Calculated properties

r2SCAN+rVV10 gives BiGeTe₃ (No. 148) (temperature: 300) a r2SCAN Boltzmann-transport lattice thermal conductivity κ_l along the best-conducting direction at 300 K of 2.48 W m⁻¹ K⁻¹, a mean κ_lat at 300 K with no phonon–isotope scattering (r2SCAN phonon BTE) of 1.93 W m⁻¹ K⁻¹, a four-phonon (4ph) share of scattering among the phonons responsible for heat transport at 300 K from the Peierls–Boltzmann equation in r2SCAN of 8.2 %, a thermal-conductivity-weighted median phonon mean free path at 300 K from r2SCAN BTE calculations of 46.2 nm, a κ_ph,a (300 K, r2SCAN BTE) of 2.48 W m⁻¹ K⁻¹ and a BTE-calculated b-direction phonon thermal conductivity κ_ph at 300 K in r2SCAN of 2.48 W m⁻¹ K⁻¹.

r²SCAN predicts that La₃BiThO₄Te (No. 99) (temperature: 300) has a r2SCAN Boltzmann-transport lattice thermal conductivity κ_l along the best-conducting direction at 300 K of 7.48 W m⁻¹ K⁻¹, a mean κ_lat at 300 K with no phonon–isotope scattering (r2SCAN phonon BTE) of 5.84 W m⁻¹ K⁻¹, a four-phonon (4ph) share of scattering among the phonons responsible for heat transport at 300 K from the Peierls–Boltzmann equation in r2SCAN of 9.0 %, a thermal-conductivity-weighted median phonon mean free path at 300 K from r2SCAN BTE calculations of 25.0 nm, a κ_ph,a (300 K, r2SCAN BTE) of 7.48 W m⁻¹ K⁻¹ and a BTE-calculated b-direction phonon thermal conductivity κ_ph at 300 K in r2SCAN of 7.48 W m⁻¹ K⁻¹.